Calculated properties

[r2SCAN meta-GGA] RuPtO4 [No. 65] (remark: doubtful): lowest zone-centre optic mode frequency (negative when imaginary) = 116.9 cm^-1
[r2SCAN meta-GGA] Mg2CdHgTe4 [No. 156], +2% biaxial strain in the (0001) plane: average volume per atom = 35 Å³ per atom